Q: What does DFT-PBEsol give for Al2AsInSb2 (Cm) (remark: without LO-TO splitting)?
A: The top optical phonon is 336 cm⁻¹.

Task: estimate the PET-OMat-S+D3(BJ) (machine-learned potential) result for CdCl2-type nickel chloride (R-3m) (at 3 GPa) (remark: without LO-TO splitting).
Answer: top optical phonon 288 cm⁻¹

Q: What does PET-OMat-S (machine-learned potential) give for MoRuSi (P-62m) (remark: without LO-TO splitting)?
A: The top optical phonon is 434 cm⁻¹.

Task: estimate the DFT-PBE result for FeSeTe (Pmn21) (+0.75% uniaxial deformation along [010]) (remark: without LO-TO splitting).
Answer: top optical phonon 276 cm⁻¹

Q: What does DFT-PBE give for ZrRuN2 (R-3m) (-1% biaxial strain in the (0001) plane) (remark: without LO-TO splitting)?
A: The top optical phonon is 585 cm⁻¹.

Task: estimate the DFT-PBEsol result for ordered Cd0.5Hg0.5S (P-4m2) (-2% uniaxial deformation along [110]) (remark: without LO-TO splitting).
Answer: top optical phonon 281 cm⁻¹

Q: What does r2SCAN+rVV10 give for romarchite (tin monoxide) (remark: without LO-TO splitting)?
A: The top optical phonon is 481 cm⁻¹.

Q: What does DFT-PBEsol give for ordered AlP0.8As0.2 (I-4) (-3% isotropic strain within the (001) plane) (remark: without LO-TO splitting)?
A: The top optical phonon is 452 cm⁻¹.